DFT results

formula, space group, system, functional, remark, result
amorphous SiO2 with 4.1 OH per nm², -, "reaction O-[C4H12NSi]* + Hf(NMe2)4 → O-Hf(NMe2)3* + [C4H12NSi]NMe2 (Hf(NMe2)4 = tetrakis(dimethylamido)hafnium) at a full inhibitor layer of bis(dimethylamino)dimethylsilane (bound by SiMe2(NMe2)2 + H* → SiC4H12N* + C2H7N; 2.1 per nm²), 1.45 nm² cell, gas at 10 Pa", transition-state theory on r²SCAN+rVV10, not checked against measurements; one patch of a glass that a learned potential made; the slab has a lower form; with estimated vibrations, "log10 of the net rate per site in s⁻¹ at 150 °C, ignoring competing reactions -19.3; log10 of the net rate per site in s⁻¹ at 250 °C, ignoring competing reactions -16.4; log10 of the net rate per site in s⁻¹ at 350 °C, ignoring competing reactions -14.4"
the gas-phase dissociative electron attachment e⁻ + GaCl(NH2)2 → GaCl(NH2)⁻ + NH2, -, -, ωB97M-V//ωB97X-D3(BJ), not checked against measurements, thermochemical onset at 0 K 1.43 eV
the aqueous equilibrium [VOF4]²⁻ + F⁻ ⇌ [VOF5]³⁻, -, -, ωB97M-V/SMD//B3LYP-D4 with no outer waters, this method missed its lab check; the method's mean absolute error on like measurements is 8.1 log units, base-10 logarithm of the binding constant K at 25 °C -1.0; standard reaction free energy ΔG° at 25 °C 5.5 kJ mol⁻¹
amorphous HfO2 with 6.7 OH per nm², -, "reaction C3H7O* → C3H6 + O* + H* at a full inhibitor layer of isopropanol (bound by iPrOH + OH* → C3H7O* + H2O; 5.0 per nm²), 1.19 nm² cell", transition-state theory on rev-vdW-DF2//r²SCAN+rVV10, r2SCAN+rVV10 missed its lab check on layers' densities and losses; a lower path may exist; one patch of a glass that a learned potential made; with estimated vibrations, log10(kf/s⁻¹) at 250 °C -3.1
amorphous In-Ga-Zn oxide (In:Ga:Zn = 2:2:1), -, "O atom (bonded to 1 Ga and 2 Zn; to 1 Ga and 3 Zn without the defect; 1.49 Å from the defect) at interstitial H (charge +1; as a hydroxyl; nearest metals Ga at 2.3 Å, Ga at 2.3 Å, Zn at 2.4 Å, Zn at 2.5 Å and In at 2.6 Å)", r2SCAN meta-GGA, "not checked against measurements; a learned potential made the glass; includes a lasting rearrangement of the glass; without the cell's charged background, about 0.2 eV higher per unit of positive charge; with the core hole its sign may differ", "ΔEB(O 1s, initial state) with respect to the pristine-film O average -0.05 eV; change in the atom's initial-state O 1s binding energy on introducing the defect -0.03 eV"
a single Mo adatom on Cu(100) with Al in a quarter of its top layer, -, -, DFT (PBEsol), the same calculation in r2SCAN+rVV10 missed its lab check on metal adatoms; the added element's arrangement is assumed, adsorption energy relative to the free atom (negative = bound) -3.220 eV
bare cobalt(0001), -, "reaction [C6H5N]H* + Hf(NMe2)4 → [C6H5N]Hf(NMe2)3* + HNMe2 (Hf(NMe2)4 = tetrakis(dimethylamido)hafnium) at a full inhibitor layer of aniline (bound by aniline → C6H6N* + ½ H2; 2.0 per nm²), surface cell area 1.47 nm²", r²SCAN+rVV10, not checked against measurements, reaction energy from the separated reactants to the adsorbed products -0.56 eV
bare W(110), -, "surface W atom (bonded to 10 W, and to 2 C of the adsorbate; 0.2 Å above the adsorbate-free surface's top heavy atom; one of 2 alike) beside intact adsorbed tricarbonyl(2,3-dimethylbutadiene)ruthenium, coverage 0.88 per nm²", PBEsol ΔSCF on r²SCAN+rVV10 geometries, "its lab check passed, but had no case like this; at best metastable, as a reacted form is lower", "W 4f7/2 binding energy (referenced to the Fermi level, calibrated to one measured line) 31.48 eV; W 4f7/2 CLS relative to the substrate component 0.09 eV"
amorphous InGaZnO4 of low density (5.53 g/cm³), -, "O atom (bonded to 3 In and 1 Ga; 3.15 Å from the defect) at an O vacancy holding two H (charge +2; as one H on metal and a hydroxyl; the missing O was bonded to 2 In and 1 Zn; nearest metals In at 2.1 Å, In at 2.1 Å, Zn at 2.6 Å, Zn at 3.6 Å and Zn at 3.6 Å)", HSE06 on r²SCAN geometries, such values missed their lab check; a learned potential made the glass, oxygen-17 quadrupolar coupling C_Q -2.49 MHz
rutile titanium dioxide, "P42/mnm, tetragonal", "H in an interstitial position, charge 0, spin 1/2, about C1 symmetry, nucleus: Ti with 6 O at 1.97 to 2.12 Å, with the most spin", DD-PBE0 on HSE06 geometries, not checked against measurements, ⁴⁷Ti quadrupolar coupling constant 20.0 MHz
TS3 for Si–N cleavage in Si(OH)3-NHSi(OH)3 (Si3N4 cluster model) by OH⁻ in water, -, "3 further explicit waters, etchant at 1 mol/L, associative path; at this point: Si-N breaks", B3LYP-D4/C-PCM, -, Si(central)–N(leaving) bond length 2.395 Å; unsigned wavenumber of the imaginary mode 159 cm^-1
gas-phase dissociative electron attachment e⁻ + ZrEt4 → ZrEt3 + C2H5⁻, -, -, ωB97M-V//ωB97X-D3(BJ), not checked against measurements, thermochemical onset at 0 K 3.24 eV